First-principles data

At the r²SCAN+rVV10 level, a surface In atom (bonded to 5 O, and to N of the adsorbate; 1.0 Å below the adsorbate-free surface's top heavy atom; one of 2 alike) beside intact adsorbed SiMe2(NMe2)2 on clean bixbyite In2O3(111) surface (areal coverage of 0.56 per square nanometer) shows a distance from In to its nearest bonded O neighbour of 2.08 Å, a longest In-O bond distance of 2.30 Å and a bond length between surface In and adsorbate N of 2.45 Å.